| Crystal | System | Method | Remark | Interlayer spacing d (between the facing atomic planes) [Å] | Electrostatic potential jump from the vacuum below to the vacuum above [mV] | Wavenumber of the rigid-layer shear mode [1/cm] | Interlayer breathing mode frequency in the rigid-layer approximation [1/cm] | Atom-averaged electrostatic potential of the upper layer minus that of the lower layer [mV] | Interlayer electron transfer (bottom to top) [×10¹² cm⁻²] |
|---|---|---|---|---|---|---|---|---|---|
| an antiparallel bilayer of PtS2 in AbC AcB stacking | under a vertical pressure of 4 GPa, sites lettered from the bottom, anions in capitals | r²SCAN+rVV10 | not checked against measurements | 2.546 | 160.2 | 28.8 | 48.4 | 148.3 | -6.76 |